Computed values

MACE-MPA-0 (machine-learned potential) predicts that AgAuBi₈ (space group C222) has a lowest zone-center optical phonon frequency (negative if imaginary) of 15.01 1/cm.